Calculated properties

compound  space group  method  calculated offset of the absorption onset above the band gap [eV]  threshold energy for direct absorption of 10 per micrometer [eV]  direct optical absorption coefficient α at λ = 589 nm [per μm]  theoretical maximum power conversion efficiency of a 0.5 μm thick solar cell from direct absorption [%]
O4TaV  Cmmm  r2SCAN+U shifted to the HSE06 gap  0.72  3.03  0.00  3.9